Computed values

[DFT (r2SCAN)] amorphous InGaZnO4, Zn atom (bonded to 4 O; 3.60 Å from the defect) at an O vacancy (charge 0; the missing O was bonded to 1 Ga and 2 Zn; nearest metals Zn at 1.8 Å, Zn at 2.4 Å, Ga at 3.5 Å, Zn at 3.6 Å and Zn at 3.6 Å) (remark: not checked against measurements; a learned potential made the glass; it may ionize in a larger cell; includes a lasting rearrangement of the glass; with the core hole its sign may differ): initial-state Zn 1s core-level shift (CLS) from the mean Zn binding energy in the defect-free film = 0.43 eV, defect-induced initial-state shift in the Zn 1s binding energy of the same atom = -0.01 eV